r2SCAN+D3(BJ) run on tetragonal HgAt2 [P4_2/nmc] finished: unit-cell parameter a = 4.531 Å, c-axis lattice parameter = 12.79 Å
r2SCAN run on orthorhombic Zn4NiSc [Pmma], Sc-site Hf, 1 in 4 finished: unit-cell parameter a = 6.863 Å, b-axis lattice constant = 3.997 Å, c-axis lattice parameter = 6.507 Å, mean shortest interatomic distance from the doping site = 2.486 Å, change in cell volume per atom = -0.798 %
r2SCAN run on monoclinic Y4CNSe2 [P2/m], N-site S, 1 in 4 finished: unit-cell parameter a = 6.510 Å, b-axis lattice constant = 3.758 Å, c-axis lattice parameter = 6.880 Å, mean dopant–neighbour distance over the 6 closest atoms = 2.715 Å, change in cell volume per atom = 2.438 %
r2SCAN run on Bi2S3 [P-1], neutral S vacancy (4-fold site), 30-atom cell, S-rich finished: E_form = 1.55 eV